La3O7Sb (Cmcm), (101) surface by DFT-r2SCAN → ionization potential 5.88 eV
ClGe (R-3m) by DFT-HSE06 → calculated least direct gap 0.97 eV, density 2.90 g/cm³, energy above competing phases 47 meV/atom
ordered Ga0.5Al0.5Sb (I-42d) by DFT-r2SCAN → formation energy -0.25 eV/atom
Pd5Si2 (C2/c) by DFT-r2SCAN → magnetic moment 0.00 μB/atom
Hf4Ir3Mo (I4/mmm), (103) surface by DFT-r2SCAN → work function 3.59 eV
Ca2InPd2 (C2/c) by DFT-PBEsol → resistivity at 300 K 20.3 μΩ cm
LaCrO4Cl (C2/m) by r2SCAN+U with independent particles and r2SCAN+U's gap → spread of the onset of absorption between polarisations 0.05 eV, electronic permittivity by independent particles 4.56, absorption coefficient at 589 nm 0.00 per μm, limiting solar efficiency of a film 50 nm thick 5.5 %
RhIrIn2 (Fm-3m) by DFT-r2SCAN → magnetic moment 0.00 μB/atom
La3LiMnO7 (P21/m) by DFT-r2SCAN → magnetic moment 0.00 μB/atom
Ga2InTe3 (C2/m), temperature: 900, bands: hse06, doping: 19 by r2SCAN's bands fitted to HSE06's (with spin-orbit coupling) → band gap of the bands used, in HSE06 with spin-orbit coupling, negative for an overlap 1.67 eV
AgCdInS3 (Cm) by strained cells' stresses (r2SCAN+rVV10) → longitudinal modulus, as AMSET was given it 80 GPa
chalcopyrite GeP2Zn by r2SCAN+rVV10 → magnetic moment 0.00 μB/atom
Pt4Si3Sr2Zn (P-4m2) by DFT-r2SCAN → rise of the highest Raman-active line for 1% of linear compression 15.4 cm⁻¹
Cu4AgSn (F-43m), (110) surface by DFT-r2SCAN → surface energy 1.21 J/m2
cubic Sc2O3 (Ia-3) by DFT-HSE06 → calculated least direct gap 5.70 eV [measured: band gap 6.0 eV (approximate)]
F6HfMg (Fm-3m) by DFT-HSE06 → calculated least direct gap 9.73 eV